formula  space group  system  measured  functional  remark  result
Mg₂NiGa₃ intermetallic  Cmcm  (010)-oriented surface, 12.7 Å thick  -  DFT-PBEsol  -  work function 4.0 eV
Ag5PdAl  P1  -  -  DFT (r2SCAN)  -  volume 17 Å³/atom
ordered Ta₀.₁Nb₀.₉  P4/mmm  (101)-oriented surface, 9.6 Å thick  -  r2SCAN+D3(BJ)  -  work function 3.6 eV
Zr2Ti2BiSb  I4mm  (100) surface, 6.0 Å film  -  PET-MAD-S 1.6 (machine-learned potential)  -  surface energy 1.6 J/m2
Sr6AgIn  C2/m  neutral In-on-Sr antisite (13-fold site), 32-atom cell, from the pure elements  -  PET-MAD-S 1.6 (machine-learned potential)  -  formation energy 0.2 eV
Pb₄SnTe₅ (lead tin telluride)  I4/mmm  (100)-oriented surface, 9.1 Å thick  Pb0.8Sn0.2Te (alloy, Fm-3m): band gap 0.21 eV (300 K, p-type, electrolyte contact, near-surface region, capacitance-voltage extrapolation)  hybrid DFT (HSE06)  -  calculated band gap 1.1 eV
Ir₈Pt intermetallic  I4/mmm  (101)-oriented surface, 13.9 Å thick  -  DFT-PBEsol  -  density of states within about 0.2 eV of the Fermi level 1.163 states/eV per atom
NbCo6Al5  Cmmm  (010) surface, 12.2 Å film  -  DFT (r2SCAN)  -  density of states within about 0.2 eV of the Fermi level 0.434 states/eV per atom; spin polarisation near the Fermi level 37.45 %; largest spin moment on one atom 0.876 μB
CaMg₂Cu₄ intermetallic  I4/mmm  -  -  DFT-PBEsol  -  density of states within about 0.4 eV of the Fermi level 0.382 states/eV per atom
La₂Si₂O₇  P1  nitrogen on the oxygen site (site 11 of 14), 1 of 28 replaced  -  DFT-PBEsol  -  net spin moment of the cell 1 μB
Au₄In intermetallic  I4/m  -  -  TM  doubtful: it includes the strain energy of another functional's geometry  formation energy -0.1 eV/atom
ordered Ga₀.₂₅Al₀.₇₅Sb  Pmm2  neutral gallium on the aluminum site (site 1 of 2), 32-atom supercell, elemental reference states  -  MACE-MPA-0 (machine-learned potential)  -  formation energy 0.0 eV
MnAu₁₂Ag₃ intermetallic  P4/mmm  indium on the silver site (site 1 of 2), 1 of 6 replaced  -  optB86b-vdW  -  density of states within about 0.4 eV of the Fermi level 0.335 states/eV per atom; spin polarisation near the Fermi level -12.79 %; net spin moment of the cell 8.843 μB; largest spin moment on one atom 4.004 μB
Y₃Te₂Se  I4/mmm  (100)-oriented surface, 8.4 Å thick  -  DFT (LDA)  -  density of states within about 0.2 eV of the Fermi level 0.786 states/eV per atom
Ag2Cu  P3m1  Cd substituting for Ag (site 3 of 6), 1 in 24  -  DFT (r2SCAN)  -  substitution energy -0.2 eV
Au₇In₃ intermetallic  P3̄c1  -  -  DFT (LDA)  -  density of states within about 0.4 eV of the Fermi level 0.258 states/eV per atom
Heusler GaCo₂Ta  -  niobium on the tantalum site, 1 of 8 replaced  -  DFT (r2SCAN)  -  density of states within about 0.4 eV of the Fermi level 0.222 states/eV per atom; spin polarisation near the Fermi level 87.01 %; net spin moment of the cell 16 μB; largest spin moment on one atom 1.163 μB
ordered YSc₀.₅Ga₀.₅N₂  C2/m  neutral yttrium on the scandium site, periodic cell with 32 atoms  -  DFT (r2SCAN)  -  mean outward shift of the defect site's first shell of neighbours 0.068 Å; largest shift of a host atom 0.198 Å
Ba₃Mg₄La intermetallic  P4/mmm  (110)-oriented surface, 5.9 Å thick  -  PET-OMAD-S (machine-learned potential)  -  surface energy 0.4 J/m2
ordered Hf₀.₅Ti₀.₅Cr₂  F4̄3m  neutral chromium on the titanium site, 24-atom supercell, elemental reference states  -  MACE-MPA-0 (machine-learned potential)  -  formation energy 1.3 eV
Hf₃Ge₂ (hafnium germanide)  P4/mbm  chromium on the germanium site, 1 of 12 replaced  -  DFT-PBEsol  -  substitution energy 2.8 eV
LaInAl intermetallic  Pnma  thallium on the indium site, dopant: Tl, 25%  -  DFT-PBEsol  -  density of states within about 0.4 eV of the Fermi level 0.682 states/eV per atom
Pt₂AuZn₆ intermetallic  C2/m  -  -  hybrid DFT (HSE06)  -  density of states within about 0.4 eV of the Fermi level 0.220 states/eV per atom
Na₃SmBr₆ (sodium samarium bromide)  R3̄  (112̄0)-oriented surface, 3.7 Å thick  -  DFT (r2SCAN)  -  surface energy 0.2 J/m2